Q: What does optB88-vdW//r²SCAN+rVV10 give for the reaction Ru(chd)(CO)3 → C9H7O3Ru* + H* (by C-H scission; Ru(chd)(CO)3 = tricarbonyl(1,3-cyclohexadiene)ruthenium) at a full inhibitor layer of butanal (bound by butanal → C4H7O* + ½ H2; 3.8 per nm²), less one molecule per cell, on bare Ru(0001) surface (1.57 nm² cell) (remark: not checked against measurements; the inhibitors move aside, over an unknown barrier)?
A: The reaction energy from the separated reactants to the adsorbed products is -1.44 eV.